Calculated properties

Calculations on TiI₄ adsorption on Si(100)-2×1 with a single H on each atom of every dimer (molecular adsorption, coverage 0.85 nm⁻²) with rev-vdW-DF2//r2SCAN+rVV10 (remark: not checked against measurements) yield an E$_{ad}$ (negative values indicate attraction to the surface) of -0.46 eV.
Calculations on ZrCl4 adsorbed on α-cristobalite SiO2(101) with 2.4 OSiMe3 and 2.4 OH per nm² (coverage 0.61 per nm², intact) with RPA@PBEsol//r2SCAN+rVV10 (remark: not checked against measurements; distant slab atoms move, so it may depend on the cell's size; one of several forms of this termination) yield an E$_{ad}$ (negative values indicate attraction to the surface) of -0.68 eV.
With ωB97M-V//r2SCAN+rVV10, we obtain for acetic acid adsorbed on hydroxylated monoclinic HfO2(-111), with 2.3 terminal OH and 2.3 bridging OH per nm² (coverage 0.76 per nm², intact) (remark: not checked against measurements; at best metastable, as a reacted form is lower in r2SCAN+rVV10) an E$_{ad}$ (negative values indicate attraction to the surface) of -1.64 eV.
Calculations on CH$_4$ on clean α-Al$_2$O$_3$(0001) (undissociated, 0.73 molecules/nm²) with r2SCAN+rVV10 yield an E$_{ad}$ (negative values indicate attraction to the surface) of -0.38 eV.